DFT results

Compound & System & Theory & Remark & Result \\
\hline
baddeleyite-type hafnia & interstitial C atom (C_i), charge +4, atom: Hf with 7 O at 2.06 to 2.27 Å and 1 C at 2.66 Å, 2.7 Å from the defect & PBEsol ΔSCF on r2SCAN geometries & such values missed their lab check, which had only other elements; the frozen core may make Hf's shifts 10 to 20% too large & Hf 4f binding energy shift with respect to the pristine bulk 1.06 eV \\
TiN(001)/monoclinic HfO2(010)/TiN(001) capacitor with excess oxygen (3.7 atoms/nm²) & Hf atom (bonded to 6 O at 1.99 to 2.21 Å; bonded to the added O; 3.1 Å into the monoclinic HfO2(010) from the electrode's outer plane) at interstitial O (1.7 Å into the monoclinic HfO2(010) from the electrode's outer plane) in a stack & r2SCAN ΔSCF & atoms' shifts narrowly missed their lab check; one small model of the interface; includes a wider rearrangement of the stack; a final state screened by an electron from the metal, up to 1 eV under the poorly screened one; the shift's zero is unsure by a few tenths of an eV; the frozen core made Hf's shifts 21% too large in test molecules & ΔEB(Hf 4f) with respect to the mean EB 3 to 5.5 Å from the metal in monoclinic HfO2(010) without the defect -0.32 eV \\
monoclinic HfO2(001) film on an amorphous SiO2 substrate & Hf atom (bonded to 6 O at 2.02 to 2.32 Å and 1 Hf at 3.73 Å; 2.1 Å from the defect's centre; 1.4 Å into the monoclinic HfO2 from the interface) at an O vacancy (charge 0; 1.8 Å into the monoclinic HfO2 from the interface) in a stack & r2SCAN ΔSCF on HSE06 geometries & atoms' shifts narrowly missed their lab check; one small model of the interface; the frozen core made Hf's shifts 21% too large in test molecules & ΔBE of Hf 4f (reference: mean line inside monoclinic HfO2, defect absent) -0.38 eV \\